Computed values

rSCAN predicts that monoclinic Na2SnGeF4Br2 (Pm, monoclinic) (remark: doubtful: it includes the strain energy of another functional's geometry) has a formation energy of -2.13 eV per atom.
PET-OMat-S+D3(BJ) (machine-learned potential) gives monoclinic MgAgInSe3 (Cm, monoclinic) a formation energy of -0.63 eV per atom.
SCAN gives orthorhombic Co4ZrNbGe4 (Cmmm, orthorhombic) (remark: doubtful: it includes the strain energy of another functional's geometry) a formation energy of -0.36 eV per atom.
r²SCAN gives rhombohedral Cd4PdPtCu6 (R-3m, rhombohedral) a formation energy of -0.13 eV per atom.
GGA-PBEsol gives V4Fe4Ir5 (I4/m) a formation energy of -0.31 eV per atom.
PBEsol+D3 gives monoclinic In2AlAs2Sb (Cm, monoclinic) (remark: doubtful: it includes the strain energy of another functional's geometry) a formation energy of -0.20 eV per atom.
PET-OMAD-S (machine-learned potential) predicts that tetragonal Au3Ag2 (P4/m, tetragonal) has a formation energy of -0.05 eV per atom.
r²SCAN predicts that monoclinic YPdGe2 (P2_1/m, monoclinic) has a formation energy of -0.77 eV per atom.
r²SCAN gives monoclinic Sr2MoW3S12 (C2, monoclinic) a formation energy of -0.96 eV per atom.
SevenNet-0 (machine-learned potential) gives CaPb2Te3 (Immm) a formation energy of -0.83 eV per atom.
LDA predicts that rhombohedral SrCaBi2O6 (R3, rhombohedral) (remark: doubtful: it includes the strain energy of another functional's geometry) has a formation energy of -2.13 eV per atom.
PET-OMAD-S (machine-learned potential) gives tetragonal YRh4Ge2 (P4_2/mnm, tetragonal) a formation energy of -0.73 eV per atom.
r²SCAN+rVV10 gives trigonal LaTiNi2Ge2 (P-3m1, trigonal) (remark: doubtful: it includes the strain energy of another functional's geometry) a formation energy of -0.80 eV per atom.
SevenNet-0+D3(BJ) (machine-learned potential) predicts that LiMgInO3 (Imm2) has a formation energy of -2.18 eV per atom.
rev-vdW-DF2 gives monoclinic TiMoSe2Te2 (C2/m, monoclinic) a formation energy of -0.58 eV per atom.
PET-MAD-S 1.6 (machine-learned potential) gives monoclinic Be2Zn2TeS3 (Cm, monoclinic) a formation energy of -0.93 eV per atom.